Simulation summary

When YGeTe3 in No. 163 is calculated with r²SCAN, the density is 5.12 g/cm³, the energy above competing phases is -15 meV/atom and the cohesive energy is 3.85 eV/atom. When calcium mercury titanium oxide (Ca16HgTi15O48) in No. 2 is calculated with r²SCANh, the density is 4.31 g/cm³ and the energy above competing phases is 37 meV/atom. We ran r²SCAN+rVV10 on Ge2ON2 in No. 44 and found that its density is 4.63 g/cm³, its energy above competing phases is 54 meV/atom and its cohesive energy is 4.79 eV/atom. When Cs3Li2CuSeS2 in Pmma is calculated with rev-vdW-DF2, the density is 3.98 g/cm³ and the energy above competing phases is 41 meV/atom. When ZnAg2SiTe4 in No. 82 is calculated with r²SCAN, the density is 5.69 g/cm³, the energy above competing phases is -7 meV/atom and the cohesive energy is 2.85 eV/atom. We ran r²SCAN+rVV10 on Ga15PdO17F15 in No. 3 and found that its density is 5.52 g/cm³, its energy above competing phases is 42 meV/atom and its cohesive energy is 4.62 eV/atom. We ran r²SCAN on LiAgHgSnS4 in I-4 and found that its density is 4.91 g/cm³, its energy above competing phases is -2 meV/atom and its cohesive energy is 3.09 eV/atom. When CuAc2LiO2Se2 in No. 115 is calculated with r²SCAN, the density is 7.49 g/cm³, the energy above competing phases is -8 meV/atom and the cohesive energy is 5.36 eV/atom. When TiBa4Te2O12 in No. 166 is calculated with r²SCAN, the density is 6.53 g/cm³, the energy above competing phases is 22 meV/atom and the cohesive energy is 5.17 eV/atom. We ran r²SCAN+rVV10 on palladium tin fluoride (PdSnF8) in No. 2 and found that its density is 4.89 g/cm³, its energy above competing phases is 30 meV/atom and its cohesive energy is 3.50 eV/atom. We ran r²SCAN on thallium indium aluminum chloride (Tl3In2AlCl18) in No. 18 and found that its density is 3.60 g/cm³, its energy above competing phases is 30 meV/atom and its cohesive energy is 2.76 eV/atom. When strontium bismuth telluride (SrBi3Te4) in No. 221 is calculated with r²SCAN+rVV10, the density is 7.43 g/cm³, the energy above competing phases is 145 meV/atom, the cohesive energy is 2.99 eV/atom and the states at Fermi level is 0.55 per eV per atom. Experiment gives BPO4 (I-4) a density of 2.76 g/cm³ (high-cristobalite type, flotation). When cristobalite-like boron orthophosphate is calculated with r²SCAN, the density is 2.79 g/cm³, the energy above competing phases is -185 meV/atom and the cohesive energy is 5.97 eV/atom. Measurements on LiBaF3 (Pm-3m) find a density of 5.237 g/cm³ (cubic, 293 K, X-ray density). When inverse perovskite barium lithium fluoride is calculated with r²SCAN, the density is 5.29 g/cm³, the energy above competing phases is -18 meV/atom and the cohesive energy is 5.05 eV/atom. When Ca4NaCsSiAs2 in No. 10 is calculated with r²SCAN, the density is 2.66 g/cm³ and the cohesive energy is 3.11 eV/atom. We ran r²SCAN+U on strontium calcium vanadium oxide (Sr2Ca3V3O13) in No. 1 and found that its density is 3.70 g/cm³ and its energy above competing phases is 0 meV/atom. When Ni6Cu3InGa2 in P-3m1 is calculated with r²SCAN, the density is 9.24 g/cm³, the energy above competing phases is 68 meV/atom, the cohesive energy is 4.12 eV/atom and the states at Fermi level is 0.53 per eV per atom. We ran r²SCAN on silver tantalum oxide (Ag3TaO4) in No. 15 and found that its density is 7.92 g/cm³, its energy above competing phases is 22 meV/atom and its cohesive energy is 4.92 eV/atom. When Fe2PtB in Cmcm is calculated with r²SCAN, the density is 11.74 g/cm³, the energy above competing phases is 79 meV/atom, the cohesive energy is 5.51 eV/atom and the states at Fermi level is 0.46 per eV per atom. We ran r²SCAN on zirconium manganese germanide (ZrMnGe) in No. 189 and found that its density is 7.05 g/cm³, its energy above competing phases is -98 meV/atom, its cohesive energy is 4.98 eV/atom and its states at Fermi level is 0.34 per eV per atom. When thallium calcium cadmium fluoride (Tl2CaCdF6) in No. 123 is calculated with r²SCAN+rVV10, the density is 6.78 g/cm³, the energy above competing phases is 22 meV/atom and the cohesive energy is 4.12 eV/atom. We ran PBEsol on strontium yttrium silicide (SrY3Si4) in No. 59 and found that its density is 4.34 g/cm³, its energy above competing phases is 19 meV/atom and its states at Fermi level is 0.49 per eV per atom. When bismuth scandium tin oxide (BiScSnO6) in No. 13 is calculated with r²SCAN+rVV10, the density is 7.05 g/cm³ and the cohesive energy is 5.11 eV/atom. Measurements on Cr2Hf (C14, P63/mmc) find a density of 10.2 g/cm³. We ran r²SCAN on cubic Laves phase Cr2Hf and found that its density is 10.02 g/cm³, its energy above competing phases is 81 meV/atom, its cohesive energy is 4.38 eV/atom and its states at Fermi level is 0.42 per eV per atom.